DFT results

When ZrGaZn2 (I4/mmm) is calculated with LDA, the D(E) averaged from about 0.2 eV below to about 0.2 eV above EF is 0.511 states/eV per atom and the mean Fermi velocity ⟨vF⟩ is 5.754 10⁵ m/s.
We ran LDA on Zr2Co (I4/mmm) and found that its D(E) averaged from about 0.2 eV below to about 0.2 eV above EF is 1.113 states/eV per atom, its mean Fermi velocity ⟨vF⟩ is 2.988 10⁵ m/s and its highest spin moment of any atom is 0.000 Bohr magnetons.
When Cu2Zn3O5 (R3m) (lattice parameters set to Cd2Zn3O5 values) is calculated with MS-B86bl, the D(E) averaged from about 0.2 eV below to about 0.2 eV above EF is 0.617 states/eV per atom.
We ran LDA on 1T-PdSe2 (P-3m1) (+2% uniaxial strain along [0001], other dimensions held) and found that its D(E) averaged from about 0.2 eV below to about 0.2 eV above EF is 0.410 states/eV per atom, its mean Fermi velocity ⟨vF⟩ is 5.806 10⁵ m/s, its strain energy per atom is 2.226 meV/atom and its tension-positive uniaxial stress is 1.789 GPa.
When Zr2HfN (Immm) is calculated with optB88-vdW, the D(E) averaged from about 0.2 eV below to about 0.2 eV above EF is 0.582 states/eV per atom and the mean Fermi velocity ⟨vF⟩ is 3.678 10⁵ m/s.
When LaPd2Si (R-3m) (lattice parameters set to LaPd2Ga values) is calculated with LDA+SOC, the D(E) averaged from about 0.2 eV below to about 0.2 eV above EF is 0.590 states/eV per atom and the mean Fermi velocity ⟨vF⟩ is 5.074 10⁵ m/s.
When Rh2ZnIn (P4/mmm) is calculated with HSE12s, the D(E) averaged from about 0.2 eV below to about 0.2 eV above EF is 0.258 states/eV per atom and the mean Fermi velocity ⟨vF⟩ is 7.831 10⁵ m/s.
We ran optB86b-vdW on Zr2SbS (R3m) (on the lattice of Ti2SbS) and found that its D(E) averaged from about 0.2 eV below to about 0.2 eV above EF is 0.485 states/eV per atom and its mean Fermi velocity ⟨vF⟩ is 5.850 10⁵ m/s.
When Zn2Si (Fm-3m) is calculated with HSE06, the D(E) averaged from about 0.2 eV below to about 0.2 eV above EF is 0.169 states/eV per atom and the mean Fermi velocity ⟨vF⟩ is 10.40 10⁵ m/s.
When CaAg4P2 (Cmmm) (-1.6% (001) biaxial strain) is calculated with vdW-DF-C09, the D(E) averaged from about 0.2 eV below to about 0.2 eV above EF is 0.243 states/eV per atom, the strain energy per atom is 3.869 meV/atom and the half-trace of the in-plane stress tensor (compression negative) is -2.299 GPa.
We ran AM05 on Zr2AuAg (P4mm) and found that its D(E) averaged from about 0.2 eV below to about 0.2 eV above EF is 0.546 states/eV per atom and its mean Fermi velocity ⟨vF⟩ is 4.817 10⁵ m/s.
When SnPd2Cu (Fm-3m) is calculated with HISS+SOC, the D(E) averaged from about 0.2 eV below to about 0.2 eV above EF is 0.286 states/eV per atom and the mean Fermi velocity ⟨vF⟩ is 12.23 10⁵ m/s.
When Nb5In (P-62m) (lattice parameters set to Zr5In values) is calculated with HSE06, the D(E) averaged from about 0.2 eV below to about 0.2 eV above EF is 0.933 states/eV per atom.
We ran HSE06 on MgLaNiSi2 (I-4m2) (lattice parameters set to MgLaPdSi2 values) and found that its D(E) averaged from about 0.2 eV below to about 0.2 eV above EF is 0.226 states/eV per atom.
When YZrAl4 (F-43m) is calculated with AM05, the D(E) averaged from about 0.2 eV below to about 0.2 eV above EF is 0.367 states/eV per atom.
When TaWV2P4 (Fmm2) is calculated with r2SCAN+SOC, the D(E) averaged from about 0.2 eV below to about 0.2 eV above EF is 0.404 states/eV per atom.